First-principles data

Crystal	System	Functional	Remark	+1/0 trap level above the Al₀.₂₅Ga₀.₇₅N valence band edge [eV]
Al₂O₃/Al₀.₂₅Ga₀.₇₅N(0001) interface with a nearby oxygen vacancy	0.8 Å into the amorphous Al2O3 from interface 1, the Ga face, (0001), of Al0.25Ga0.75N against Al2O3	HISS	one site in one model; a metastable level in HSE06; the same calculation in HSE06 missed its lab check	2.85